DFT results

The (010) surface of PbCd2ZnSe4 in Cm (4.2 Å film) was studied in PBEsol, where its electron affinity (EA) equals 3.14 eV.
the La₂O₃(0001) surface in R3̄c, No. 167 (t_film = 5.1 Å) was studied in PBEsol, where its electron affinity (EA) equals 1.04 eV. In experiments on La2O3 (P-3m1), the electron affinity is 1.9 eV.
Within r²SCAN, a nanosheet of PbO in P6₃mc, No. 186 (thickness 1 layer) is found to have an electron affinity (EA) of 2.04 eV.
the CuNaBrI(112̄0) surface in P3m1, No. 156 (t_film = 4.3 Å) was studied in r²SCAN, where its electron affinity (EA) equals 2.11 eV.
The (100) surface of Al2S3 in C2/m (7.4 Å film) was studied in TM, where its electron affinity (EA) equals 4.42 eV.
Within HSE06+D3(BJ), a nanosheet of Pt₄HfS₂Se₈ in Cm, No. 8 (2L) (remark: doubtful) is found to have an electron affinity (EA) of 4.58 eV.
the ZrTl₂F₆(101̄0) surface in P3̄m1, No. 164 (t_film = 21.0 Å) was studied in HSE06, where its electron affinity (EA) equals 1.76 eV.
Within r2SCAN+rVV10, the CdCa₂Sb₂(010) surface in Pnma, No. 62 (t_film = 9.2 Å) is found to have an electron affinity (EA) of 3.29 eV.
Within r2SCAN+SOC, the CdC₄N₂H₄Cl₂(100) surface in C2/m, No. 12 (t_film = 11.5 Å) is found to have an electron affinity (EA) of 4.01 eV.
Within r²SCAN, the Pb₄S₃Se(100) surface in Pmmn, No. 59 (t_film = 10.5 Å) is found to have an electron affinity (EA) of 4.21 eV.
Within HSE06+D3, a nanosheet of Mg₂SeI₂ in R3̄m, No. 166 (thickness 1 layer) is found to have an electron affinity (EA) of 3.24 eV.
A (001) slab of TiRbSe₂ (slab thickness of about 8 Å, surface indexed in the ordered cell) was studied in BLYP, where its electron affinity (EA) equals 3.45 eV.
A (112̄0) slab of AlZnPS (thickness t ≈ 13 Å (ordered-cell indices), Sb substitution at the outermost P sites) was studied in PBEsol, where its electron affinity (EA) equals 4.02 eV.
Within HSE06, the NbLaO₄(110) surface in Cmc2₁, No. 36 (t_film = 7.6 Å) is found to have an electron affinity (EA) of 1.66 eV.
Within mTASK, a nanosheet of WSSe in Pnnm, No. 58 (thickness 1 layer) is found to have an electron affinity (EA) of 3.38 eV.
Within HSE06+D3, a sheet of BiSBr in P21/m (3 layers) is found to have an electron affinity (EA) of 4.76 eV.
A nanosheet of Mo₂S₃Te in P2/m, No. 10 (2L) was studied in SCAN+rVV10, where its electron affinity (EA) equals 3.65 eV.
Within HSE06+D3, a nanosheet of HfSSe in C2/c, No. 15 (thickness 1 layer) is found to have an electron affinity (EA) of 4.84 eV.
Within PBEsol, the OsK₂Cs₂O₄(010) surface in C2/m, No. 12 (t_film = 12.8 Å) is found to have an electron affinity (EA) of 2.26 eV.
Within PBEsol, a S dopant on a Br site in a sheet of RhBr₃ (substituted fraction x = 1/24) is found to have an electron affinity (EA) of 5.34 eV.
A nanosheet of InSn₂SbTe₅ in Cmc2₁, No. 36 (2L) was studied in vdW-DF-C09, where its electron affinity (EA) equals 3.71 eV.
Within LDA, the NbLiO₂(112̄0) surface in R3m, No. 160 (t_film = 10.1 Å) is found to have an electron affinity (EA) of 3.13 eV.
the Ag₂GeS₂Te(100) surface in Imm2, No. 44 (t_film = 6.2 Å) was studied in PBEsol, where its electron affinity (EA) equals 4.74 eV.
Within PBEsol, the SnIn₂Br₂I₂(110) surface in C2/m, No. 12 (t_film = 12.4 Å) is found to have an electron affinity (EA) of 3.97 eV.
the WHfMn₂O₈(010) surface in Cmmm, No. 65 (t_film = 10.5 Å) was studied in r²SCAN (remark: not the ground state), where its electron affinity (EA) equals 5.62 eV.
Within LDA, the TeSe₅(100) surface in C2, No. 5 (t_film = 10.5 Å) is found to have an electron affinity (EA) of 5.15 eV.
the cubic Mg₂Si(111) surface (t_film = 7.3 Å) was studied in r²SCAN, where its electron affinity (EA) equals 2.48 eV.
the Ga₂SiS(110) surface in I4̄2d, No. 122 (t_film = 7.8 Å) was studied in r²SCAN, where its electron affinity (EA) equals 3.98 eV.
the HNiOCl(112̄0) surface in P6₃mc, No. 186 (t_film = 8.3 Å) was studied in HISS, where its electron affinity (EA) equals 3.25 eV.
the Rb₂FrBr₃(101̄0) surface in P3̄m1, No. 164 (t_film = 12.8 Å) was studied in HSE06, where its electron affinity (EA) equals 1.69 eV.
the AlB₂N₂P(100) surface in I4̄m2, No. 119 (t_film = 8.9 Å) was studied in TASK, where its electron affinity (EA) equals 3.06 eV.
Within r²SCAN, the TaRhO₄(001) surface in P2/c, No. 13 (t_film = 5.1 Å) is found to have an electron affinity (EA) of 5.38 eV.